Simulation summary

| Crystal | Space group | Case | Theory | Remark | Result |
|---|---|---|---|---|---|
| Ni2Al3 | P-3m1 | neutral Ni vacancy | DFT (r2SCAN) | not checked against measurements | formation energy referenced to bulk Ni 2.10 eV |
| Ti(CH₃)Cl₃(ads) → Ti(CH₂)Cl₃(ads) + H(ads) on Ti₅Si₃(0001) with mixed Si/Ti termination | - | - | rev-vdW-DF2 | the program warned about an electronic state; it probably has a faster way to split | C-H bond length in the transition state (breaking bond) 1.56 Å; magnitude of the TS imaginary frequency with the slab atoms held fixed 917 cm^-1; transition-state net Bader charge of the adsorbate -1.66 e; zero-point vibrational energy correction to the forward reaction barrier -0.19 eV |
| Zn_4 adsorbed on F-covered α-cristobalite SiO₂(101) (4.9 F/nm²) | - | most stable horizontal arrangement | r2SCAN+rVV10 | the flat form may be barely stable, or a saddle; the flat form isn't level | minimum Zn-Zn interatomic distance in the cluster 2.66 Å; closest contact with a surface F atom 3.27 Å; total Bader charge of the cluster 0.12 e; net Hirshfeld spin moment of the cluster 0.0 μB; energy to detach the cluster from the support with its shape held frozen (positive if bound) 0.49 eV |
| silicon carbide (SiC) | P6₃mc | nitrogen replacing silicon at the carbon-core 30° Shockley partial basal dislocation, 4H polytype, Burgers vector 1/3⟨1-100⟩, line along ⟨11-20⟩, glide plane (0001), core structure: glide set, with its core atoms paired along the line, one defect per 12.3 Å of line | HSE06 on r2SCAN geometries | not checked against measurements | most stable charge state at the dislocation core with the Fermi level at mid-gap 0.00 e; most stable charge state in the bulk with the Fermi level at mid-gap 1 e; core-site defect level (+1/0) above bulk Ev 0.93 eV; core-site defect level (0/-1) above bulk Ev 2.05 eV; (+1/0) transition level above the bulk valence band maximum for the defect in bulk material 1.83 eV; (0/-1) transition level above the bulk valence band maximum for the defect in bulk material 2.13 eV |